Simulation summary

## ScS(100) deposited on ZrN(100)
r2SCAN+rVV10 results
work of separation: 0.967 J/m²
shortest distance across: 2.37 Å
contact potential: 0.732 eV